First-principles data

BaHfAu2Ga2 in Amm2 / HSE06 / calculated energy gap 0.00 eV
L21 TiCo2Al, under biaxial strain of +2.4% in the (001) plane / SevenNet-0 (machine-learned potential) / atomic volume 12.6 Å³ per atom
orthorhombic potassium niobium oxide / PBEsol / wavenumber of the lowest-lying optical phonon at the Brillouin zone centre (negative if imaginary) -47.16 cm^-1 / average ε∞ 5.550 / static refractive index n(0) averaged over directions 2.356 [expt.: electronic permittivity = 4.69, refractive index = 2.33 (at 633 nm)]
HgPb3Se3Te in #160 / PBEsol / wavenumber of the lowest-lying optical phonon at the Brillouin zone centre (negative if imaginary) 31.07 cm^-1